First-principles data

Y10Sn3As3 in #189, neutral point defect As_Sn, 32-atom cell / r²SCAN / average nearest-neighbor outward relaxation at the defect site: -0.043 Å / largest atomic shift in the host crystal: 0.087 Å
Sn2HgBi2(001) in #2, 17.2 Å film / r²SCAN / electronic density of states near the Fermi level (within about 0.2 eV): 0.472 states/eV per atom
L12 Pt3Ag(311), 4.8 Å film / r²SCAN / electronic density of states near the Fermi level (within about 0.2 eV): 0.895 states/eV per atom
LaTiAlGe2(100) in #119, 10.2 Å film / r²SCAN / ⟨d_NN⟩: 2.681 Å / distance between the top and bottom atomic planes of the slab: 8.559 Å / separation of the closest pair of atoms: 2.491 Å
Sb6STe8 in #8, neutral point defect V_Te (site 5 of 5), 30-atom cell, from the pure elements / r2SCAN+D3(BJ)-ATM / defect formation energy: 1.50 eV
K2SnBr4(110) in #12, 8.1 Å film / HSE / electron affinity (EA): 2.47 eV
PdAu2Sn6 in C2/m / GGA-PBEsol / electronic density of states near the Fermi level (within about 0.2 eV): 0.413 states/eV per atom
Pd6BC in #149 / LAK / electronic density of states near the Fermi level (within about 0.4 eV): 0.382 states/eV per atom
Sr2YAg2 in #127, point defect Au_Ag, 1 in 12 / r²SCAN / substitution energy E_sub: -1.22 eV
MoFeGa in #189, point defect Ti_Mo, 1 in 9 / rev-vdW-DF2 (remark: doubtful: the average over energy may be far from the value at the Fermi level itself, and can even change the other way) / electronic density of states near the Fermi level (within about 0.4 eV): 0.547 states/eV per atom
Hf2V3Rh in #166, neutral point defect v_V, 24-atom cell, from the pure elements / rev-vdW-DF2 (remark: doubtful: it includes the strain energy of another functional's geometry) / defect formation energy: 2.75 eV
ScAgGa in #189 / GGA-PBEsol / E_f: -0.46 eV atom⁻¹